Within DFT-HSE06, Fr2LuAgF6 (Fm-3m) is found to have a computed least direct gap of 5.40 eV, a computed band gap with spin-orbit coupling of 5.05 eV and a computed least direct gap with spin-orbit coupling of 5.31 eV.
Within r²SCAN+U, F8 K1 Pu1 Sn2 (P1̄, #2) is found to have a computed least direct gap of 2.16 eV and a computed band gap with spin-orbit coupling of 1.87 eV.
C₆H₅Cl₂NaO₄S (P2₁/c, #14) was studied in DFT-HSE06, where its computed least direct gap equals 4.79 eV and its computed band gap with spin-orbit coupling equals 4.79 eV.
Within DFT-HSE06, Al7 S12 Tl3 (P2₁, #4) is found to have a computed least direct gap of 3.68 eV, a computed band gap with spin-orbit coupling of 3.30 eV and a computed least direct gap with spin-orbit coupling of 3.46 eV.
Within DFT-HSE06, Ba3 S8 V2 (R3̄m, #166) is found to have a computed least direct gap of 2.37 eV and a computed band gap with spin-orbit coupling of 2.12 eV.
Within DFT-r2SCAN, K2LaCdF8 (Pmmm) is found to have a computed least direct gap of 0.62 eV.
Within DFT-HSE06, ordered Sn₀.₇₅Ge₀.₂₅O₂ (Immm, #71) is found to have a computed least direct gap of 2.88 eV, a computed band gap with spin-orbit coupling of 2.88 eV and a computed least direct gap with spin-orbit coupling of 2.88 eV.
Within DFT-HSE06, Ba2 O6 Ru1 Sm1 (Fm3̄m, #225) (remark: 4f levels left out) is found to have a computed least direct gap of 2.40 eV.
Ca2 Cr1 F8 (P1̄, #2) was studied in DFT-HSE06, where its computed least direct gap equals 3.16 eV.
Ca2 La1 Nb1 O6 (R3, #146) was studied in GW (G0W0 from r²SCAN), where its computed least direct gap equals 5.99 eV, its quasiparticle weight at valence top equals 0.76, its quasiparticle weight at conduction bottom equals 0.79, its computed band gap with spin-orbit coupling equals 5.85 eV and its computed least direct gap with spin-orbit coupling equals 5.92 eV.
Within DFT-HSE06, Cu1 Ge1 S7 Y3 (P6₃, #173) is found to have a computed least direct gap of 2.86 eV and a computed band gap with spin-orbit coupling of 2.84 eV. In the lab, it shows a band gap of 2.12 eV (hexagonal, approximate value).
Within DFT-HSE06, Ag1 Cl1 Se2 (P2₁/c, #14) is found to have a computed least direct gap of 2.36 eV and a computed band gap with spin-orbit coupling of 2.29 eV.
Mn(OH)F (R3m) was studied in DFT-HSE06, where its computed least direct gap equals 4.04 eV.
La2 O5 Si1 (P2₁/c, #14) was studied in DFT-HSE06, where its computed least direct gap equals 6.16 eV and its computed band gap with spin-orbit coupling equals 6.08 eV. When it is measured, the optical gap is 4.94 eV (undoped, indirect-allowed Tauc plot, diffuse reflectance).
Al1 Ba3 P3 (Pnma, #62) was studied in r²SCAN+rVV10, where its computed least direct gap equals 0.78 eV.
LiYMo2O8 (I-4) was studied in DFT-HSE06, where its computed least direct gap equals 4.62 eV and its computed band gap with spin-orbit coupling equals 4.61 eV.